orthorhombic CdLi₂GeO₄ in C222₁, No. 20
functional: DFT (LDA)
remark: doubtful
hole conductivity effective mass (directional harmonic mean): 2.778 m₀

TaAsCl in R3m, sheet, 1 layer
functional: DFT-r2SCAN
remark: doubtful
electron work function: 5.2 eV

cubic In₄CN₃ in Pm3̄m, No. 221, neutral N on the C site, cell size N_atoms = 32
functional: DFT (LDA)
mean density of states in a window of roughly ±0.4 eV centred on E_F: 0.290 states/eV per atom

trigonal Nb₂TaC₃ in P3̄m1, No. 164, (101̄0) facet, 5.4 Å thick layer
functional: r2SCAN+rVV10
electron work function: 4.1 eV

trigonal VMoS₃Se in P3m1, No. 156, Bi substitutional on vanadium, 1/4 substitution
functional: PBE+D3(BJ)
mean density of states in a window of roughly ±0.4 eV centred on E_F: 0.354 states/eV per atom
cell spin magnetic moment: 0.001 Bohr magnetons
max. atomic spin moment m_s: 0.000 Bohr magnetons

MgAl in Fd-3m, (001) surface, 10.6 Å film
functional: DFT-PBEsol
nearest-neighbor distance averaged over all atoms: 2.859 Å
slab thickness d between the centres of the outermost atoms: 8.584 Å
shortest interatomic distance: 2.744 Å

γ-GaSe in R3m, No. 160, Br substitutional on Se (site 2 of 2), -1.5% equibiaxial strain parallel to (0001), Br doping level 3.85%
functional: PBE+D3(BJ)
unit-cell parameter a: 3.717 Å
unit-cell parameter c: 24.01 Å
mean distance between the dopant and its 3 nearest neighbours: 2.631 Å
relative change in mean atomic volume: -0.189 %

In2SeS in C2/m, sheet, 1 layer
functional: PBE0@PBE
ionization potential (IP): 6.4 eV

GeSiN2O in Cc, (010) surface, 11.4 Å film
functional: DFT-PBE
ionization potential (IP): 6.6 eV

PbSn₃S₂Se₂, isolated sheet
functional: DFT-HSE06
remark: doubtful: the step to a band edge, which was taken from another method's bands, may not hold here
electron affinity: 3.0 eV

hexagonal MoHfN₂ in P6̄m2, No. 187, neutral N vacancy (next to 2 Hf and 3 Mo), 32-site supercell, all Δμ = 0 relative to the elemental phases
functional: DFT-PBEsol
formation energy E_f: 1.8 eV

CdZnO₂, (110)-oriented film, roughly 9 Å in thickness, a {100} face of the cubic parent, outermost cadmium substituted with manganese
functional: DFT-PBE
mean density of states in a window of roughly ±0.2 eV centred on E_F: 0.071 states/eV per atom
degree of spin polarisation around E_F: 63.00 %
max. atomic spin moment m_s: 3.981 Bohr magnetons